HfGeO4 in I41/a was studied in PBEsol, where its ⟨ε∞⟩ equals 4.756, its long-wavelength index of refraction (isotropic average) equals 2.181 and its birefringence (ne − no) equals -0.065.

Within PBEsol, K3TaSeTe3 in R3m (remark: doubtful) is found to have a ⟨ε∞⟩ of 5.382 and a long-wavelength index of refraction (isotropic average) of 2.320.

Hf2Zn2SO5 in P1 was studied in PBEsol, where its ⟨ε∞⟩ equals 5.567 and its long-wavelength index of refraction (isotropic average) equals 2.360.

Within r²SCAN+D3(BJ)-ATM, GaAl2Lu2N5 in R-3m (ε_[1-100] = -3.6%, uniaxial) is found to have a ⟨ε∞⟩ of 7.088 and a long-wavelength index of refraction (isotropic average) of 2.662.

Within r2SCAN, YKFr2Br6 in Fm-3m is found to have a ⟨ε∞⟩ of 2.783, a long-wavelength index of refraction (isotropic average) of 1.668 and a birefringence (ne − no) of 0.000.

Within PBEsol, AlIn2PAs2 in Cm (remark: doubtful) is found to have a ⟨ε∞⟩ of 11.83 and a long-wavelength index of refraction (isotropic average) of 3.439.

Within r²SCAN+D3(BJ), Zn2MgSe3 in Cmc2_1 is found to have a ⟨ε∞⟩ of 5.495 and a long-wavelength index of refraction (isotropic average) of 2.344.

chalcopyrite silver aluminum telluride (ε_[110] = +1.6%, uniaxial) was studied in HLE16, where its ⟨ε∞⟩ equals 6.165 and its long-wavelength index of refraction (isotropic average) equals 2.483.